{"formula": "MoReS2Te2", "sg": "P-6m2", "xc": "revPBE", "density of states within about 0.2 eV of the Fermi level [states/eV per atom]": 0.444}
{"formula": "orthorhombic Hg3Sb", "sg": "Pmmm, no. 47", "xc": "DFT (PBE)", "density of states within about 0.2 eV of the Fermi level [states/eV per atom]": 0.380, "mean Fermi velocity [10⁵ m/s]": 10.88}
{"formula": "2H-silver", "case": "under biaxial strain of -3% in the (0001) plane, other dimensions fixed", "xc": "SCC-DFTB (tight binding)", "density of states within about 0.2 eV of the Fermi level [states/eV per atom]": 0.338, "mean Fermi velocity [10⁵ m/s]": 11.50, "energy relative to the unstrained cell [meV/atom]": 26.97, "mean in-plane stress, positive in tension [GPa]": -7.729}
{"formula": "tetragonal TaCo2Ti", "sg": "P4/mmm, no. 123", "xc": "DFT (PBE)", "remark": "not the ground state", "density of states within about 0.2 eV of the Fermi level [states/eV per atom]": 1.156, "mean Fermi velocity [10⁵ m/s]": 2.765, "spin polarisation near the Fermi level [%]": 21.67, "largest spin moment on one atom [μB]": 1.019}
{"formula": "orthorhombic Sn2AlAuO6", "sg": "Pmm2, no. 25", "case": "under an applied pressure of 5 GPa", "xc": "DFT (r2SCAN)", "remark": "doubtful", "density of states within about 0.2 eV of the Fermi level [states/eV per atom]": 0.129}
{"formula": "orthorhombic gallium", "sg": "Cmce, no. 64", "case": "(100) in-plane biaxial strain of +3.6%", "xc": "DFT (PBEsol)", "density of states within about 0.2 eV of the Fermi level [states/eV per atom]": 0.211, "energy relative to the unstrained cell [meV/atom]": 12.83, "mean in-plane stress, positive in tension [GPa]": 2.557}
{"formula": "Hf2W2NbN5", "sg": "Cm", "case": "on the lattice of Hf2Ti2NbN5", "xc": "DFT-LDA", "density of states within about 0.2 eV of the Fermi level [states/eV per atom]": 0.291}
{"formula": "Nb2MoN3", "sg": "P-6m2", "case": "on the lattice of W2MoN3", "xc": "DFT (PBEsol)", "density of states within about 0.2 eV of the Fermi level [states/eV per atom]": 0.353, "Drude plasma energy (mean over directions) [eV]": 4.384, "Drude plasma energy (in the basal plane) [eV]": 4.504, "Drude plasma energy (along c) [eV]": 4.132, "resistivity times mean free path, ρλ (mean over directions) [10⁻¹⁶ Ω m²]": 12.41, "resistivity times mean free path, ρλ (in the basal plane) [10⁻¹⁶ Ω m²]": 11.64}
{"formula": "hexagonal iron telluride", "experiment": "FeTe (P4/nmm): ordered moment 2.3 μB (for Fe, approximate)", "xc": "MS2", "density of states within about 0.2 eV of the Fermi level [states/eV per atom]": 0.878, "spin polarisation near the Fermi level [%]": -15.88, "largest spin moment on one atom [μB]": 1.470}
{"formula": "GeGa2Te4", "sg": "R-3m", "case": "on the lattice of GeIn2Te4", "xc": "DFT (PBEsol)", "density of states within about 0.2 eV of the Fermi level [states/eV per atom]": 0.633}
{"formula": "cubic zirconium monosilicide", "sg": "Fm-3m, no. 225", "case": "at the lattice parameters of ZrAs", "xc": "DFT (PBE)", "density of states within about 0.2 eV of the Fermi level [states/eV per atom]": 0.260, "mean Fermi velocity [10⁵ m/s]": 4.290, "shear modulus (Hill average) [GPa]": 43.19, "Young's modulus (Hill average) [GPa]": 113.0, "elastic constant C11 [GPa]": 230.4, "elastic constant C12 [GPa]": 32.49}
{"formula": "TaSnSe4", "sg": "P-3m1", "case": "-3% biaxial strain in the (0001) plane", "xc": "optB88-vdW", "density of states within about 0.2 eV of the Fermi level [states/eV per atom]": 0.347, "energy relative to the unstrained cell [meV/atom]": 20.30, "mean in-plane stress, positive in tension [GPa]": -4.603}
{"formula": "rhombohedral B2NSb", "sg": "R3m, no. 160", "xc": "TPSS", "density of states within about 0.2 eV of the Fermi level [states/eV per atom]": 0.203, "mean Fermi velocity [10⁵ m/s]": 4.968}
{"formula": "SnTiS4", "case": "two-dimensional crystal, isotropic in-plane strain of -1.2%", "xc": "PW91", "density of states within about 0.2 eV of the Fermi level [states/eV per atom]": 0.162, "energy relative to the unstrained cell [meV/atom]": 2.977, "mean in-plane stress, positive in tension [N/m]": -1.043}
{"formula": "face-centered cubic gold", "xc": "LAK", "density of states within about 0.2 eV of the Fermi level [states/eV per atom]": 0.279, "mean Fermi velocity [10⁵ m/s]": 14.31}
{"formula": "orthorhombic Ta2CSi", "sg": "Pmc21, no. 26", "xc": "DFT (r2SCAN)", "density of states within about 0.2 eV of the Fermi level [states/eV per atom]": 0.292}
{"formula": "orthorhombic ordered Cu3Sn0.5Ge0.5", "sg": "Pmm2, no. 25", "xc": "DFT (PBE)", "density of states within about 0.2 eV of the Fermi level [states/eV per atom]": 0.256}
{"formula": "orthorhombic BiAlAg6", "sg": "Pmm2, no. 25", "case": "uniaxial strain ε = +1.5% along [010]", "xc": "revPBE", "density of states within about 0.2 eV of the Fermi level [states/eV per atom]": 0.284}
{"formula": "CoCuSi2", "sg": "Pmc21", "case": "+2% biaxial strain in the (001) plane, other dimensions held", "xc": "WC", "density of states within about 0.2 eV of the Fermi level [states/eV per atom]": 0.328}
{"formula": "TaSe2", "case": "sheet, +2% uniaxial strain in its plane, at right angles to a shortest lattice vector, other dimensions held", "xc": "DFT (PBEsol)", "density of states within about 0.2 eV of the Fermi level [states/eV per atom]": 0.793, "energy relative to the unstrained cell [meV/atom]": 4.011, "uniaxial stress, positive in tension [N/m]": 1.969}
{"formula": "Pb", "sg": "Fm-3m", "xc": "DFT (r2SCAN)", "density of states within about 0.2 eV of the Fermi level [states/eV per atom]": 0.484, "mean Fermi velocity [10⁵ m/s]": 14.62}
{"formula": "MgAgZn2", "sg": "Fm-3m", "case": "at 8 GPa", "xc": "PW91", "density of states within about 0.2 eV of the Fermi level [states/eV per atom]": 0.216, "mean Fermi velocity [10⁵ m/s]": 12.92}
{"formula": "Ga2NAs", "sg": "R3m", "xc": "DFT (PBE)", "density of states within about 0.2 eV of the Fermi level [states/eV per atom]": 0.137}
{"formula": "FeCd2O6", "case": "two-dimensional crystal", "xc": "BLYP", "remark": "doubtful: the run may have ended in a false, metastable or unconverged electronic or spin state", "density of states within about 0.2 eV of the Fermi level [states/eV per atom]": 1.093, "spin polarisation near the Fermi level [%]": 5.22, "largest spin moment on one atom [μB]": 2.174}
{"formula": "Zr2Ni", "sg": "I4/mcm", "xc": "DFT (PBEsol)", "density of states within about 0.2 eV of the Fermi level [states/eV per atom]": 1.027}
{"formula": "rhombohedral ordered LiNb0.5Ta0.5Se3", "sg": "R-3, no. 148", "xc": "DFT (PBE)", "density of states within about 0.2 eV of the Fermi level [states/eV per atom]": 0.119}
{"formula": "monoclinic ordered NiPdGe0.5Si1.5", "sg": "Pm, no. 6", "case": "at the lattice parameters of Pt2Pd2GeSi3", "xc": "DFT-LDA", "density of states within about 0.2 eV of the Fermi level [states/eV per atom]": 0.338}
{"formula": "SiGe", "sg": "P63/mmc", "xc": "LDA (VWN)", "density of states within about 0.2 eV of the Fermi level [states/eV per atom]": 0.375}
{"formula": "monoclinic CoIr2PtSi4", "sg": "Pm, no. 6", "xc": "DFT-LDA", "density of states within about 0.2 eV of the Fermi level [states/eV per atom]": 0.263}
{"formula": "trigonal Au2Zn2O5", "sg": "P-3m1, no. 164", "case": "at the lattice parameters of Cd2Au2O5", "xc": "PBE+D3(BJ)", "density of states within about 0.2 eV of the Fermi level [states/eV per atom]": 0.611}
{"formula": "monoclinic HfSrSb6", "sg": "Cm, no. 8", "case": "under an applied pressure of 6 GPa", "xc": "DFT (PBEsol)", "density of states within about 0.2 eV of the Fermi level [states/eV per atom]": 0.451}
{"formula": "IrRu3Si4", "sg": "Pm", "xc": "DFT-LDA", "density of states within about 0.2 eV of the Fermi level [states/eV per atom]": 0.509}